| Compound | Symmetry | Theory | Remark | Mixing energy relative to RbKLiAs and RbKAgAs in the P21/m structure [meV atom⁻¹] |
|---|---|---|---|---|
| triclinic AgLiK2Rb2As2 | P-1 | vdW-DF | doubtful: it includes the strain energy of another functional's geometry | -11.59 |